Calculated properties

Task: estimate the r2SCAN+rVV10 result for the reaction [C4H9S]* + Ru(EtCp)(NC4H4) → EtCp* + [C4H9S]Ru(NC4H4) (Ru(EtCp)(NC4H4) = (ethylcyclopentadienyl)(pyrrolyl)ruthenium) at a full inhibitor layer of butanethiol (bound by BuSH → C4H9S* + ½ H2; 5.6 per nm²) on clean TiN(100) surface (1.78 nm² supercell) (remark: not checked against measurements; from a constrained structure, not a true saddle; the reference layer relaxed to a lower form).
Answer: apparent barrier (transition state vs. separated reactants) 8.05 eV

Q: What does rev-vdW-DF2//r2SCAN+rVV10 give for the reaction AlH3(NMe3) → AlH3* + NMe3* (AlH3(NMe3) = trihydrido(trimethylamine)aluminium) at a full inhibitor layer of butanethiol (bound by BuSH → C4H9S* + ½ H2; 6.1 per nm²), less one molecule per cell, on bare Cu(111) surface (1.48 nm² supercell) (remark: not checked against measurements; a higher saddle may lie on the way; the top may be a constrained point on the way into the layer)?
A: The apparent barrier (transition state vs. separated reactants) is 0.01 eV and the TS energy on the inhibited surface relative to that on the uninhibited surface, each at its best site is 0.78 eV.

Task: estimate the optB88-vdW//r2SCAN+rVV10 result for the reaction O-H* + Ru(tmm)(CO)3 → O-Ru(CO)3(tmm·H)* (Ru(tmm)(CO)3 = tricarbonyl(trimethylenemethane)ruthenium) on aminated (001) facet of monoclinic HfO2 with bridge sites occupied by NH2 at 3.8 groups/nm² and OH at 3.8 groups/nm² (1.06 nm² supercell) (remark: r2SCAN+rVV10 missed its lab check on barriers; a lower path may exist; crowded by its periodic images; the slab has a lower form).
Answer: apparent barrier (transition state vs. separated reactants) 1.77 eV

Task: estimate the rev-vdW-DF2//r2SCAN+rVV10 result for the reaction [C3H4F3S]* + HfCl4 → Cl* + [C3H4F3S]HfCl3 at a full inhibitor layer of CF3C2H4SH (bound by CF3C2H4SH → C3H4SF3* + ½ H2; 6.1 per nm²), less one molecule per cell, on bare W(110) surface (1.48 nm² supercell) (remark: not checked against measurements; from a constrained structure, not a true saddle; the reference layer relaxed to a lower form; the top may be a constrained point on the way into the layer).
Answer: apparent barrier (transition state vs. separated reactants) 1.67 eV

Task: estimate the optB88-vdW//r2SCAN+rVV10 result for the reaction [C4H9S]* + Si(OH)(OtBu)3 → OH* + [C4H9S]Si(OtBu)3 (Si(OH)(OtBu)3 = tris(tert-butoxy)(hydroxy)silane) at a full inhibitor layer of butanethiol (bound by BuSH → C4H9S* + ½ H2; 5.7 per nm²) on bare Ru(0001) surface (1.57 nm² supercell) (remark: not checked against measurements; a surface atom is drawn up, over an unknown barrier; an inhibitor lifts off the surface, over an unknown barrier; from a constrained structure, not a true saddle; its electronic state is in doubt).
Answer: apparent barrier (transition state vs. separated reactants) 6.98 eV and activation barrier relative to the adsorbed state 7.96 eV

Task: estimate the r2SCAN+rVV10 result for the reaction O-H* + ZrCp(NMe2)3 → O-Zr(C5H5)(NMe2)2* + HNMe2 (ZrCp(NMe2)3 = (cyclopentadienyl)tris(dimethylamido)zirconium) at a full inhibitor layer of (dimethylamino)trimethylsilane (bound by SiMe3(NMe2) + H* → SiC3H9* + C2H7N; 2.8 per nm²), less one molecule per cell, on amorphous SiO2 with 4.1 OH/nm² (1.45 nm² supercell) (remark: not checked against measurements; an unconfirmed saddle; one patch of a glass that a learned potential made; the slab has a lower form).
Answer: apparent barrier (transition state vs. separated reactants) -0.62 eV and activation barrier relative to the adsorbed state 0.12 eV